Calculated properties

Within a learned potential, on slabs that it relaxed and DFT didn't, ScNiGa [Pnma] is found to have a weighted surface energy ⟨γ⟩ from the Wulff construction (slabs optimised with an ML potential, not with DFT) of 1.76 J/m^2, an area fraction of the dominant facet family in the Wulff shape (MLIP-relaxed slabs, no DFT relaxation) of 30 %, a Wulff shape flatness (MLIP-relaxed slabs, no DFT relaxation) of 1.17, an equilibrium morphology elongation (slabs optimised with an ML potential, not with DFT) of 1.02 and a sphericity Ψ of the Wulff construction from slabs optimized with a machine-learned interatomic potential and not with DFT of 0.95. Within a learned potential, on slabs that it relaxed and DFT didn't, AgAl5Se8 [P-42m] is found to have a weighted surface energy ⟨γ⟩ from the Wulff construction (slabs optimised with an ML potential, not with DFT) of 0.50 J/m^2, an area fraction of the dominant facet family in the Wulff shape (MLIP-relaxed slabs, no DFT relaxation) of 48 %, a Wulff shape flatness (MLIP-relaxed slabs, no DFT relaxation) of 1.58, an equilibrium morphology elongation (slabs optimised with an ML potential, not with DFT) of 1 and a sphericity Ψ of the Wulff construction from slabs optimized with a machine-learned interatomic potential and not with DFT of 0.82. α-Sr2VO4 [I4/mmm, no. 139] was studied in a learned potential, on slabs that it relaxed and DFT didn't, where its weighted surface energy ⟨γ⟩ from the Wulff construction (slabs optimised with an ML potential, not with DFT) equals 1.05 J/m^2, its area fraction of the dominant facet family in the Wulff shape (MLIP-relaxed slabs, no DFT relaxation) equals 36 %, its Wulff shape flatness (MLIP-relaxed slabs, no DFT relaxation) equals 1.249, its equilibrium morphology elongation (slabs optimised with an ML potential, not with DFT) equals 1 and its sphericity Ψ of the Wulff construction from slabs optimized with a machine-learned interatomic potential and not with DFT equals 0.90. Ba2SnS4 [P21/c] was studied in a learned potential, on slabs that it relaxed and DFT didn't, where its weighted surface energy ⟨γ⟩ from the Wulff construction (slabs optimised with an ML potential, not with DFT) equals 0.47 J/m^2, its area fraction of the dominant facet family in the Wulff shape (MLIP-relaxed slabs, no DFT relaxation) equals 40 %, its Wulff shape flatness (MLIP-relaxed slabs, no DFT relaxation) equals 1.019, its equilibrium morphology elongation (slabs optimised with an ML potential, not with DFT) equals 1.32 and its sphericity Ψ of the Wulff construction from slabs optimized with a machine-learned interatomic potential and not with DFT equals 0.91. Within a learned potential, on slabs that it relaxed and DFT didn't, FeVMoO7 [P-1, no. 2] is found to have a weighted surface energy ⟨γ⟩ from the Wulff construction (slabs optimised with an ML potential, not with DFT) of 0.48 J/m^2, an area fraction of the dominant facet family in the Wulff shape (MLIP-relaxed slabs, no DFT relaxation) of 40 %, a Wulff shape flatness (MLIP-relaxed slabs, no DFT relaxation) of 1.46, an equilibrium morphology elongation (slabs optimised with an ML potential, not with DFT) of 1.27 and a sphericity Ψ of the Wulff construction from slabs optimized with a machine-learned interatomic potential and not with DFT of 0.85. Within a learned potential, on slabs that it relaxed and DFT didn't, AgCd2AlSe4 [I-42m] (face: (0 0 1)) is found to have a weighted surface energy ⟨γ⟩ from the Wulff construction (slabs optimised with an ML potential, not with DFT) of 0.54 J/m^2, an area fraction of the dominant facet family in the Wulff shape (MLIP-relaxed slabs, no DFT relaxation) of 37 %, a Wulff shape flatness (MLIP-relaxed slabs, no DFT relaxation) of 1, an equilibrium morphology elongation (slabs optimised with an ML potential, not with DFT) of 1.02, a sphericity Ψ of the Wulff construction from slabs optimized with a machine-learned interatomic potential and not with DFT of 0.94 and an A({001})/A_total in the Wulff construction (slabs relaxed by MLIP only, not DFT) of 7.4 %. Within a learned potential, on slabs that it relaxed and DFT didn't, Hf2NbSi2 [P4/mbm, no. 127] is found to have a weighted surface energy ⟨γ⟩ from the Wulff construction (slabs optimised with an ML potential, not with DFT) of 2.57 J/m^2, an area fraction of the dominant facet family in the Wulff shape (MLIP-relaxed slabs, no DFT relaxation) of 38.1 %, a Wulff shape flatness (MLIP-relaxed slabs, no DFT relaxation) of 1.02, an equilibrium morphology elongation (slabs optimised with an ML potential, not with DFT) of 1 and a sphericity Ψ of the Wulff construction from slabs optimized with a machine-learned interatomic potential and not with DFT of 0.97. Within a learned potential, on slabs that it relaxed and DFT didn't, BaAu2S2 [I41/amd] (face: (0 0 1)) is found to have a weighted surface energy ⟨γ⟩ from the Wulff construction (slabs optimised with an ML potential, not with DFT) of 0.57 J/m^2, an area fraction of the dominant facet family in the Wulff shape (MLIP-relaxed slabs, no DFT relaxation) of 58 %, a Wulff shape flatness (MLIP-relaxed slabs, no DFT relaxation) of 1.3, an equilibrium morphology elongation (slabs optimised with an ML potential, not with DFT) of 1, a sphericity Ψ of the Wulff construction from slabs optimized with a machine-learned interatomic potential and not with DFT of 0.91 and an A({001})/A_total in the Wulff construction (slabs relaxed by MLIP only, not DFT) of 0.00 %. Within a learned potential, on slabs that it relaxed and DFT didn't, ordered Ga0.5Al0.5Bi [I-42d, no. 122] is found to have a weighted surface energy ⟨γ⟩ from the Wulff construction (slabs optimised with an ML potential, not with DFT) of 0.56 J/m^2, an area fraction of the dominant facet family in the Wulff shape (MLIP-relaxed slabs, no DFT relaxation) of 36 %, a Wulff shape flatness (MLIP-relaxed slabs, no DFT relaxation) of 1, an equilibrium morphology elongation (slabs optimised with an ML potential, not with DFT) of 1.01 and a sphericity Ψ of the Wulff construction from slabs optimized with a machine-learned interatomic potential and not with DFT of 0.96. Ca2V3O8 [C2/m] was studied in a learned potential, on slabs that it relaxed and DFT didn't, where its weighted surface energy ⟨γ⟩ from the Wulff construction (slabs optimised with an ML potential, not with DFT) equals 0.89 J/m^2, its area fraction of the dominant facet family in the Wulff shape (MLIP-relaxed slabs, no DFT relaxation) equals 48 %, its Wulff shape flatness (MLIP-relaxed slabs, no DFT relaxation) equals 1.24, its equilibrium morphology elongation (slabs optimised with an ML potential, not with DFT) equals 1.16 and its sphericity Ψ of the Wulff construction from slabs optimized with a machine-learned interatomic potential and not with DFT equals 0.91. Zr5Sn3N [P63/mcm] was studied in a learned potential, on slabs that it relaxed and DFT didn't, where its weighted surface energy ⟨γ⟩ from the Wulff construction (slabs optimised with an ML potential, not with DFT) equals 1.79 J/m^2, its area fraction of the dominant facet family in the Wulff shape (MLIP-relaxed slabs, no DFT relaxation) equals 39.3 %, its Wulff shape flatness (MLIP-relaxed slabs, no DFT relaxation) equals 1.04, its equilibrium morphology elongation (slabs optimised with an ML potential, not with DFT) equals 1 and its sphericity Ψ of the Wulff construction from slabs optimized with a machine-learned interatomic potential and not with DFT equals 0.97. Within a learned potential, on slabs that it relaxed and DFT didn't, Y4IrTe3 [Cmmm] is found to have a weighted surface energy ⟨γ⟩ from the Wulff construction (slabs optimised with an ML potential, not with DFT) of 0.77 J/m^2, an area fraction of the dominant facet family in the Wulff shape (MLIP-relaxed slabs, no DFT relaxation) of 55 %, a Wulff shape flatness (MLIP-relaxed slabs, no DFT relaxation) of 1.008, an equilibrium morphology elongation (slabs optimised with an ML potential, not with DFT) of 1.04 and a sphericity Ψ of the Wulff construction from slabs optimized with a machine-learned interatomic potential and not with DFT of 0.87. Within a learned potential, on slabs that it relaxed and DFT didn't, Sr4V4O11 [Pm] is found to have a weighted surface energy ⟨γ⟩ from the Wulff construction (slabs optimised with an ML potential, not with DFT) of 1.119 J/m^2, an area fraction of the dominant facet family in the Wulff shape (MLIP-relaxed slabs, no DFT relaxation) of 26 %, a Wulff shape flatness (MLIP-relaxed slabs, no DFT relaxation) of 1.07, an equilibrium morphology elongation (slabs optimised with an ML potential, not with DFT) of 1.06 and a sphericity Ψ of the Wulff construction from slabs optimized with a machine-learned interatomic potential and not with DFT of 0.95. Within a learned potential, on slabs that it relaxed and DFT didn't, ordered Sr0.5Ca0.5O2 [C2/m, no. 12] is found to have a weighted surface energy ⟨γ⟩ from the Wulff construction (slabs optimised with an ML potential, not with DFT) of 0.66 J/m^2, an area fraction of the dominant facet family in the Wulff shape (MLIP-relaxed slabs, no DFT relaxation) of 34 %, a Wulff shape flatness (MLIP-relaxed slabs, no DFT relaxation) of 1.11, an equilibrium morphology elongation (slabs optimised with an ML potential, not with DFT) of 1.27 and a sphericity Ψ of the Wulff construction from slabs optimized with a machine-learned interatomic potential and not with DFT of 0.824. Within a learned potential, on slabs that it relaxed and DFT didn't, Cu2HgGeTe2S2 [C2, no. 5] is found to have a weighted surface energy ⟨γ⟩ from the Wulff construction (slabs optimised with an ML potential, not with DFT) of 0.47 J/m^2, an area fraction of the dominant facet family in the Wulff shape (MLIP-relaxed slabs, no DFT relaxation) of 27 %, a Wulff shape flatness (MLIP-relaxed slabs, no DFT relaxation) of 1.23, an equilibrium morphology elongation (slabs optimised with an ML potential, not with DFT) of 1.01 and a sphericity Ψ of the Wulff construction from slabs optimized with a machine-learned interatomic potential and not with DFT of 0.93. Co2O(PO4) [I41/amd, no. 141] (face: (0 0 1)) was studied in a learned potential, on slabs that it relaxed and DFT didn't, where its weighted surface energy ⟨γ⟩ from the Wulff construction (slabs optimised with an ML potential, not with DFT) equals 1.13 J/m^2, its area fraction of the dominant facet family in the Wulff shape (MLIP-relaxed slabs, no DFT relaxation) equals 50 %, its Wulff shape flatness (MLIP-relaxed slabs, no DFT relaxation) equals 1.37, its equilibrium morphology elongation (slabs optimised with an ML potential, not with DFT) equals 1, its sphericity Ψ of the Wulff construction from slabs optimized with a machine-learned interatomic potential and not with DFT equals 0.93 and its A({001})/A_total in the Wulff construction (slabs relaxed by MLIP only, not DFT) equals 22.7 %.